Simulation summary

evGW0@r2SCAN run on Se (elemental selenium) in C2221, #20 finished: calculated band gap Eg = 1.8 eV; vs lab value: Se (trigonal): band gap = 1.8 eV (300 K, direct)
PET-MAD-S 1.6 (machine-learned potential) run on PbZnCu2S2Se2 in Fmm2, #42 finished: minimum optical phonon frequency ω_min at the Γ point (imaginary modes negative) = 62.55 cm-1